Calculated properties

dielectric-dependent r2SCAN hybrid on r2SCAN geometries run on SiC (space group F-43m), Mo on Si's site at the C core of the 90° Shockley partial, Burgers vector 1/6⟨112⟩, line along ⟨110⟩, glide plane (111), core structure: glide set, with the double-period reconstruction, one defect per 12.3 Å of line (remark: the same calculation in r2SCAN missed its lab check in Si) finished: segregation energy from the bulk (charge state +1) to the dislocation core (charge state 0), Fermi level at mid-gap, sign chosen so that positive means attraction = 1.49 eV